## bixbyite In2O3 in Ia-3, Si on In's site, S6-symmetric In site, charge +1, no free-carrier scattering, 1e20 defects/cm³
HSE06 (partly with r2SCAN force constants) + T-matrix and Boltzmann transport results
remark: the same calculation in r2SCAN missed its lab check on dopants that give free carriers; the defect's scattering is probably a little low
reduction in lattice thermal conductivity at room temperature: 7.3 %
300 K thermal resistivity rise due to defects: 6.2 m K/kW

## wurtzite AlN, Ti-on-Al substitution (Ti_Al), charge +1, no free-carrier scattering, 1e20 defects/cm³, averaged over directions
PBEsol (partly with r2SCAN force constants) + T-matrix and Boltzmann transport results
remark: the same calculation in r2SCAN missed its lab check on dopants that give free carriers; the defect's scattering is probably a little low
reduction in lattice thermal conductivity at room temperature: 33 %
300 K thermal resistivity rise due to defects: 1.6 m K/kW

## 4H-SiC in No. 186, P-on-C substitution (P_C), 4H polytype, quasi-cubic (k) C site, charge +1, no free-carrier scattering, 1e20 defects/cm³, averaged over directions
r2SCAN + T-matrix and Boltzmann transport results
remark: this method missed its lab check on dopants that give free carriers; the defect's scattering is probably a little low
reduction in lattice thermal conductivity at room temperature: 32 %
300 K thermal resistivity rise due to defects: 1.1 m K/kW

## beta-Ga2O3 in C2/m, As on O's site, threefold (two tetrahedral Ga neighbors) O site, charge -1, As relaxed off the site, no free-carrier scattering, 1e20 defects/cm³, averaged over directions
PBEsol (partly with r2SCAN force constants) + T-matrix and Boltzmann transport results
remark: the same calculation in r2SCAN missed its lab check on dopants that give free carriers; the defect's scattering is probably a little low; probably a little high, from the phonon mesh
reduction in lattice thermal conductivity at room temperature: 25 %
300 K thermal resistivity rise due to defects: 20 m K/kW

## zinc-blende Ge0.5Si0.5 in No. 216, Br-on-Ge substitution (Br_Ge), ordered model, charge +1, no free-carrier scattering, 1e20 defects/cm³
PBEsol (partly with r2SCAN force constants) + T-matrix and Boltzmann transport results
remark: the same calculation in r2SCAN missed its lab check on dopants that give free carriers; rough, as its electronic state depends on the k-points; the real, disordered material conducts heat much less well
reduction in lattice thermal conductivity at room temperature: 69 %
300 K thermal resistivity rise due to defects: 21 m K/kW

## alpha-Al2O3, Mn-on-Al substitution (Mn_Al), charge -1, 5 unpaired electrons, no free-carrier scattering, 1e20 defects/cm³, averaged over directions
HSE06 (partly with r2SCAN force constants) + T-matrix and Boltzmann transport results
remark: the same calculation in r2SCAN missed its lab check on dopants that give free carriers; the defect's scattering is probably a little low; leaves out scattering by the defect's spin or reorientation
reduction in lattice thermal conductivity at room temperature: 17 %
300 K thermal resistivity rise due to defects: 5.7 m K/kW

## rock-salt MgO, Cl-on-O substitution (Cl_O), charge +1, no free-carrier scattering, 1e20 defects/cm³
PBEsol (partly with r2SCAN force constants) + T-matrix and Boltzmann transport results
remark: the same calculation in r2SCAN missed its lab check on dopants that give free carriers; the defect's scattering is probably a little low
reduction in lattice thermal conductivity at room temperature: 21 %
300 K thermal resistivity rise due to defects: 4.8 m K/kW

## zinc-blende InAs, Li-on-In substitution (Li_In), charge -2, no free-carrier scattering, 1e20 defects/cm³
r2SCAN + T-matrix and Boltzmann transport results
remark: this method missed its lab check on dopants that give free carriers; the defect's scattering is probably a little low; the change in the bonds probably reaches beyond the atoms calculated; the host's gap nearly or wholly closes in this functional
reduction in lattice thermal conductivity at room temperature: 48 %
300 K thermal resistivity rise due to defects: 38 m K/kW

## cubic AlSb, C-on-Sb substitution (C_Sb), charge -1, no free-carrier scattering, 1e20 defects/cm³
HSE06 (partly with r2SCAN force constants) + T-matrix and Boltzmann transport results
remark: the same calculation in r2SCAN missed its lab check on dopants that give free carriers; the defect's scattering is probably a little low
reduction in lattice thermal conductivity at room temperature: 62 %
300 K thermal resistivity rise due to defects: 23 m K/kW

## BN in No. 216, La-on-B substitution (La_B), neutral, 1e20 defects/cm³
HSE06 (partly with r2SCAN force constants) + T-matrix and Boltzmann transport results
remark: the same calculation in r2SCAN missed its lab check; from a small supercell, whose images affect the defect strongly
reduction in lattice thermal conductivity at room temperature: 71 %
300 K thermal resistivity rise due to defects: 2.7 m K/kW

## C in Fd-3m, Te on C's site, charge +2, no free-carrier scattering, 1e20 defects/cm³
r2SCAN + T-matrix and Boltzmann transport results
remark: this method missed its lab check on dopants that give free carriers
reduction in lattice thermal conductivity at room temperature: 81 %
300 K thermal resistivity rise due to defects: 1.8 m K/kW

## ZnInGaO4 in R3m, Mg on In's site, ordered model, charge +1, no free-carrier scattering, 1e20 defects/cm³, averaged over directions
HSE06 (partly with r2SCAN force constants) + T-matrix and Boltzmann transport results
remark: the same calculation in r2SCAN missed its lab check on dopants that give free carriers; the defect's scattering is probably a little low; the real, disordered material conducts heat much less well; probably a little high, from the phonon mesh
reduction in lattice thermal conductivity at room temperature: 24 %
300 K thermal resistivity rise due to defects: 13 m K/kW

## beta-Si3N4 in P63/m, C on N's site, 2c (on the threefold axis) N site, neutral, 1 unpaired electron, 1e20 defects/cm³, averaged over directions
HSE06 (partly with r2SCAN force constants) + T-matrix and Boltzmann transport results
remark: the same calculation in r2SCAN missed its lab check; leaves out scattering by the defect's spin or reorientation; this method makes the pure crystal's conductivity far too high; a defect's relative effect may be much too large
reduction in lattice thermal conductivity at room temperature: 13 %

## diamond cubic Si, substitutional Nb dopant (Nb_Si), charge -1, 2 unpaired electrons, no free-carrier scattering, 1e20 defects/cm³
r2SCAN + T-matrix and Boltzmann transport results
remark: this method missed its lab check on dopants that give free carriers; leaves out scattering by the defect's spin or reorientation
reduction in lattice thermal conductivity at room temperature: 58 %
300 K thermal resistivity rise due to defects: 8.4 m K/kW

## cubic InP in No. 216, Hf-on-In substitution (Hf_In), charge +1, no free-carrier scattering, 1e20 defects/cm³
PBEsol (partly with r2SCAN force constants) + T-matrix and Boltzmann transport results
remark: the same calculation in r2SCAN missed its lab check on dopants that give free carriers; the defect's scattering is probably a little low
reduction in lattice thermal conductivity at room temperature: 54 %
300 K thermal resistivity rise due to defects: 23 m K/kW

## cubic BAs in No. 216, Cr interstitial (Cr_i), neutral, 1e20 defects/cm³
HSE06 (partly with r2SCAN force constants) + T-matrix and Boltzmann transport results
remark: the same calculation in r2SCAN missed its lab check; from a small supercell, whose images affect the defect strongly
reduction in lattice thermal conductivity at room temperature: 92 %
300 K thermal resistivity rise due to defects: 7.4 m K/kW

## wurtzite ZnO in P63mc, Y on Zn's site, charge +1, no free-carrier scattering, 1e20 defects/cm³, averaged over directions
r2SCAN + T-matrix and Boltzmann transport results
remark: this method missed its lab check on dopants that give free carriers; the defect's scattering is probably a little low
reduction in lattice thermal conductivity at room temperature: 36 %
300 K thermal resistivity rise due to defects: 12 m K/kW

## zinc-blende GaAs in No. 216, B-on-Ga substitution (B_Ga), neutral, 1e20 defects/cm³
HSE06 (partly with r2SCAN force constants) + T-matrix and Boltzmann transport results
remark: the same calculation in r2SCAN missed its lab check
reduction in lattice thermal conductivity at room temperature: 28 %
300 K thermal resistivity rise due to defects: 8.6 m K/kW

## wurtzite GaN in No. 186, H interstitial (H_i), charge -1, no free-carrier scattering, 1e20 defects/cm³, averaged over directions
HSE06 (partly with r2SCAN force constants) + T-matrix and Boltzmann transport results
remark: the same calculation in r2SCAN missed its lab check on dopants that give free carriers; the defect's scattering is probably a little low
reduction in lattice thermal conductivity at room temperature: 34 %
300 K thermal resistivity rise due to defects: 2.1 m K/kW